DFT results

According to RPBE-D3//r2SCAN+rVV10, Mo(C6H6)2 adsorbed on Si(100)-(2×1), with one Cl on each dimer atom (coverage 0.85 per nm², intact) (remark: not checked against measurements; the gap nearly closes, so it's sensitive to the cell and method) has an E_ads (negative for stable adsorption) of -0.83 eV. At the rev-vdW-DF2 level, cyclo[CCH₂CH₂CHCHCH₂CH₂CH]_ads → cyclo[CCH₂CH₂CHCHCHCH₂CH]_ads + H_ads at the rhodium (211) surface (remark: not checked against measurements) shows a ΔE of reaction with adsorbates at infinite separation of -0.31 eV.